wurtzite GaN (space group P63mc), Ca on Ga's site next to a vacancy of Ga; DFT-r2SCAN (remark: Ca_Ga–v_Ga(-4) may not be converged; Ca_Ga–v_Ga can rearrange into a lower defect); minimum computed energy of the pair at 4.5 Å relative to the pair at its shortest separation (total charge -4): -0.14 eV
wurtzite AlN (space group P6$_3$mc), (Ga$_\text{Al}$–Be$_\text{Al}$) defect complex; DFT-r2SCAN; minimum computed energy of the pair at 4.37 Å relative to the pair at its shortest separation (total charge -1): 0.02 eV
baddeleyite-type HfO$_2$, (Ti$_\text{Hf}$–N$_\text{O}$) defect complex; DFT-r2SCAN; minimum computed energy of the pair at 4.6 Å relative to the pair at its shortest separation (total charge -1): 0.17 eV; minimum computed energy of the pair at 4.92 Å relative to the pair at its shortest separation (total charge -1): 0.16 eV
wurtzite ZnO, (Na$_\text{Zn}$–Al$_\text{Zn}$) defect complex; DFT-r2SCAN; minimum computed energy of the pair at 4.56 Å relative to the pair at its shortest separation (total charge 0): 0.23 eV